formula, case, theory, remark, Zn 2p ⟨ΔEb⟩ over 12 Zn sites (zero at the mean Zn binding energy of the film without defects) [eV], Zn 2p binding energy minus its mean value in the defect-free film (minimum over 12 Zn sites) [eV], "highest Zn 2p core-level shift among 12 Zn sites, relative to the mean Zn 2p binding energy of the defect-free film [eV]"
"InGaZnO4 (amorphous, low density, 5.24 g/cm³)", nearest metal to an H on metal at interstitial H (charge -1), HSE06 ΔSCF on r2SCAN geometries, "not checked against measurements; a learned potential made the glass; without the cell's charged background, about 0.2 eV higher per unit of positive charge; some sites aren't minima in HSE06; some sites include a lasting rearrangement of the glass; most sites probably have a lower form", -0.16, -0.58, 0.35